DFT results

Calculations on an O atom (bonded to 2 In and 2 Zn; 2.75 Å from the defect) at an O vacancy holding one H (charge +1; as H on metal; the missing O was bonded to 3 In and 1 Zn; nearest metals Zn at 2.2 Å, In at 2.2 Å, In at 2.3 Å, In at 2.3 Å and Zn at 3.4 Å) in amorphous In-Zn oxide (In:Zn = 2:1) with HSE06 on r2SCAN geometries (remark: such values missed their lab check; a learned potential made the glass) yield a ¹⁷O quadrupole coupling C_Q (eQV_zz/h) of -3.14 MHz.